Computed values

Task: estimate the HSE06 result for a neutral O vacancy in SmCuO2 in R-3m (O-rich).
Answer: defect formation energy 5.27 eV

Q: What does r2SCAN give for a neutral oxygen-site vacancy (V_O) in monoclinic Ir2 O7 Sr3 in P2/c (oxygen-rich environment)?
A: The defect formation energy is 3.25 eV.

Task: estimate the r2SCAN result for a neutral gadolinium-site vacancy (V_Gd) in orthorhombic Ba1 Gd2 Mg1 O5 in Immm (gadolinium-rich environment).
Answer: defect formation energy 11.77 eV

Q: What does r2SCAN give for a neutral zinc-site vacancy (V_Zn) in zinc silicate phase II (zinc-rich environment)?
A: The defect formation energy is 7.22 eV.

Q: What does r2SCAN give for a neutral zinc-site vacancy (V_Zn) in cubic Cd3 Se4 Zn1 in P-43m (zinc-rich environment)?
A: The defect formation energy is 3.89 eV.

Task: estimate the r2SCAN result for a neutral nitrogen-site vacancy (V_N) in zeta-dimanganese nitride (nitrogen-rich environment).
Answer: defect formation energy 1.34 eV

Task: estimate the r2SCAN result for a neutral oxygen-site vacancy (V_O) in rhombohedral Cu3 O6 Ru1 in R-3 (oxygen-rich environment).
Answer: defect formation energy 1.54 eV

Task: estimate the r2SCAN result for a neutral oxygen-site vacancy (V_O) in trigonal Nb1 O6 Ti2 in P-31m (oxygen-rich environment).
Answer: defect formation energy 5.57 eV

Task: estimate the r2SCAN+rVV10 result for a neutral nitrogen-site vacancy (V_N) in rhombohedral magnesium tin nitride in R-3m (nitrogen-rich environment).
Answer: defect formation energy 3.60 eV

Q: What does r2SCAN+rVV10 give for a neutral palladium-site vacancy (V_Pd) in monoclinic Ba1 Pd2 S4 in P21/m (palladium-rich environment)?
A: The defect formation energy is 2.45 eV.

Task: estimate the r2SCAN result for a neutral strontium-site vacancy (V_Sr) in orthorhombic Ga3 Pd1 Sr1 in Cmcm (strontium-rich environment).
Answer: defect formation energy 3.55 eV

Task: estimate the r2SCAN result for a neutral silver-site vacancy (V_Ag) in tetragonal Ag6 O8 S1 Sn1 in I41/amd (silver-rich environment).
Answer: defect formation energy 0.80 eV

Task: estimate the r2SCAN result for a neutral germanium-site vacancy (V_Ge) in tetragonal Al2 Ge1 Mg1 N4 in I-42m (germanium-rich environment).
Answer: defect formation energy 8.45 eV

Task: estimate the r2SCAN result for a neutral O vacancy in La2Pd2O7 in Fd-3m (O-rich).
Answer: defect formation energy 2.38 eV

Q: What does r2SCAN give for a neutral O vacancy in LaCuW2O8 in P-1 (O-rich)?
A: The defect formation energy is 4.67 eV.

Task: estimate the r2SCAN result for a neutral manganese-site vacancy (V_Mn) in orthorhombic Ir5 Mn3 in Cmmm (manganese-rich environment).
Answer: defect formation energy 2.95 eV

Q: What does r2SCAN+rVV10 give for a neutral tellurium-site vacancy (V_Te) in rhombohedral Bi1 Sm1 Te3 in R3m (tellurium-rich environment)?
A: The defect formation energy is 2.21 eV.

Q: What does r2SCAN+U give for a neutral manganese-site vacancy (v_Mn) in triclinic Mn2 O6 Sb1 V1 in P1 (manganese-rich environment)?
A: The defect formation energy is 2.84 eV.

Q: What does r2SCAN give for a neutral sulfur-site vacancy (V_S) in wurtzite-stannite Cu2HgSiS4 (sulfur-rich environment)?
A: The defect formation energy is 1.99 eV.

Q: What does r2SCAN+U give for a neutral oxygen-site vacancy (V_O) in monoclinic Mn1 O8 W2 Y1 in P2 (oxygen-rich environment)?
A: The defect formation energy is 5.08 eV.

Task: estimate the r2SCAN result for a neutral nitrogen-site vacancy (V_N) in trigonal Hf3 N4 Sc2 in P-3m1 (nitrogen-rich environment).
Answer: defect formation energy 4.39 eV

Q: What does r2SCAN give for a neutral magnesium-site vacancy (V_Mg) in tetragonal Mg1 Rh1 Ti1 in P4/nmm (magnesium-rich environment)?
A: The defect formation energy is 2.06 eV.

Q: What does r2SCAN give for a neutral nitrogen-site vacancy (V_N) in monoclinic Ge2 N6 Sr5 in C2/c (nitrogen-rich environment)?
A: The defect formation energy is 1.84 eV.

Q: What does r2SCAN give for a neutral indium-site vacancy (V_In) in tetragonal In6 Pd1 Sr1 in P4/mmm (indium-rich environment)?
A: The defect formation energy is 0.42 eV.

Task: estimate the r2SCAN result for a neutral Pd vacancy in Pd2Ga in Pnma (Pd-rich).
Answer: defect formation energy 1.32 eV

Q: What does r2SCAN+rVV10 give for a neutral selenium-site vacancy (V_Se) in orthorhombic Cd1 Ga1 Sb1 Se1 in Pca21 (selenium-rich environment)?
A: The defect formation energy is 3.04 eV.

Task: estimate the r2SCAN result for a neutral N vacancy in beta-TaON in P21/c (N-rich).
Answer: defect formation energy 3.04 eV

Task: estimate the r2SCAN result for a neutral sulfur-site vacancy (V_S) in orthorhombic Ag2 Ge1 Pb1 S4 in Ama2 (sulfur-rich environment).
Answer: defect formation energy 1.41 eV

Q: What does r2SCAN give for a neutral oxygen-site vacancy (V_O) in ordered inverse spinel magnesium gallate in P4122 (oxygen-rich environment)?
A: The defect formation energy is 5.49 eV.

Q: What does r2SCAN give for a neutral oxygen-site vacancy (V_O) in rhombohedral Ge1 Ni1 O3 in R-3 (oxygen-rich environment)?
A: The defect formation energy is 4.77 eV.

Task: estimate the r2SCAN result for a neutral silver-site vacancy (V_Ag) in tetragonal Ag2 B1 Ga1 S4 in I-4 (silver-rich environment).
Answer: defect formation energy 0.75 eV

Q: What does r2SCAN+rVV10 give for a neutral Zn vacancy in K2Zn3Te4 in Ibam (Zn-rich)?
A: The defect formation energy is 1.69 eV.